First-principles data

Ge0.625V0.375S (space group Pnma), random alloy by r2SCAN+rVV10 => net spin moment 0.00 μB/atom
Ca1 Mg2 O8 P2 (space group P-3, No. 147), 300 K by r²SCAN => lattice thermal conductivity within one 100 nm grain (a) 3.0 W/(m K), lattice thermal conductivity within one 100 nm grain (b) 3.0 W/(m K), lattice thermal conductivity within one 100 nm grain (c) 2.6 W/(m K)
Ir1 O6 Te1 Zn1 (space group P-31c, No. 163) by r2SCAN shifted to the HSE06 gap => refractive index at 589 nm 1.61
Mg6MnCrO8 (space group P4/mmm) by r²SCAN => Curie Weiss temperature 41 K